Calculated properties

Mo₄Rh₂Ir₃ [#12] by r2SCAN meta-GGA → average volume of molybdenum atoms by Bader partitioning 12.9 Å3, average volume of rhodium atoms by Bader partitioning 14.7 Å3, average volume of iridium atoms by Bader partitioning 16.9 Å3
MgSnGeCl₆ [#102] by r²SCAN+rVV10 → average volume of magnesium atoms by Bader partitioning 5.6 Å3, average volume of tin atoms by Bader partitioning 21.9 Å3, average volume of germanium atoms by Bader partitioning 16.6 Å3, average volume of chlorine atoms by Bader partitioning 31.8 Å3
ZrNi9Sn2 [P4/mmm] by r2SCAN meta-GGA → average volume of zirconium atoms by Bader partitioning 11.9 Å3, average volume of nickel atoms by Bader partitioning 12.2 Å3, average volume of tin atoms by Bader partitioning 14.8 Å3
La5Pb4 [Pnma] by r2SCAN meta-GGA → average volume of lanthanum atoms by Bader partitioning 26.9 Å3, average volume of lead atoms by Bader partitioning 44.6 Å3
CsCdAmTe3 [Cmcm] by r²SCAN+rVV10 → average volume of cesium atoms by Bader partitioning 39.5 Å3, average volume of cadmium atoms by Bader partitioning 22.6 Å3, average volume of americium atoms by Bader partitioning 23.0 Å3, average volume of tellurium atoms by Bader partitioning 47.3 Å3
CaW₂O₂(PO₄)₂ [#70] by r²SCAN+U → average volume of calcium atoms by Bader partitioning 12.5 Å3, average volume of tungsten atoms by Bader partitioning 11.7 Å3, average volume of phosphorus atoms by Bader partitioning 2.8 Å3, average volume of oxygen atoms by Bader partitioning 13.8 Å3
Ge₂VSe₄ [#166] by r²SCAN+rVV10 → average volume of germanium atoms by Bader partitioning 17.3 Å3, average volume of vanadium atoms by Bader partitioning 10.6 Å3, average volume of selenium atoms by Bader partitioning 27.2 Å3
Nb₆WAl [#38] by r2SCAN meta-GGA → average volume of niobium atoms by Bader partitioning 17.1 Å3, average volume of tungsten atoms by Bader partitioning 21.4 Å3, average volume of aluminum atoms by Bader partitioning 15.2 Å3
NbRhP2 [Pnma] by r2SCAN meta-GGA → average volume of niobium atoms by Bader partitioning 12.5 Å3, average volume of rhodium atoms by Bader partitioning 14.9 Å3, average volume of phosphorus atoms by Bader partitioning 15.6 Å3
YPd₄Au₈ [#139] by r2SCAN meta-GGA → average volume of yttrium atoms by Bader partitioning 15.6 Å3, average volume of palladium atoms by Bader partitioning 15.3 Å3, average volume of gold atoms by Bader partitioning 19.8 Å3
C₁₄H₁₀CdN₆S₂ [#2] by r²SCAN+rVV10 → average volume of cadmium atoms by Bader partitioning 15.7 Å3, average volume of carbon atoms by Bader partitioning 9.9 Å3, average volume of nitrogen atoms by Bader partitioning 16.3 Å3, average volume of hydrogen atoms by Bader partitioning 6.3 Å3, average volume of sulfur atoms by Bader partitioning 30.2 Å3
HoFe₂Ge₂ [#139] by r2SCAN meta-GGA → average volume of holmium atoms by Bader partitioning 15.9 Å3, average volume of iron atoms by Bader partitioning 13.5 Å3, average volume of germanium atoms by Bader partitioning 19.8 Å3
Sr₂Al₃Ge₄ [#64] by r2SCAN meta-GGA → average volume of strontium atoms by Bader partitioning 18.3 Å3, average volume of aluminum atoms by Bader partitioning 11.7 Å3, average volume of germanium atoms by Bader partitioning 29.8 Å3
Tl₂Ag₂US₄ [#12] by r2SCAN meta-GGA → average volume of thallium atoms by Bader partitioning 29.4 Å3, average volume of silver atoms by Bader partitioning 19.2 Å3, average volume of uranium atoms by Bader partitioning 19.8 Å3, average volume of sulfur atoms by Bader partitioning 26.1 Å3
Y₆Ir₂Te₃Se [#12] by r²SCAN+rVV10 → average volume of yttrium atoms by Bader partitioning 16.1 Å3, average volume of iridium atoms by Bader partitioning 34.9 Å3, average volume of tellurium atoms by Bader partitioning 40.4 Å3, average volume of selenium atoms by Bader partitioning 32.6 Å3
K₃PmSm₂O₆ [#12] by r2SCAN meta-GGA → average volume of potassium atoms by Bader partitioning 19.2 Å3, average volume of promethium atoms by Bader partitioning 16.5 Å3, average volume of samarium atoms by Bader partitioning 16.0 Å3, average volume of oxygen atoms by Bader partitioning 16.7 Å3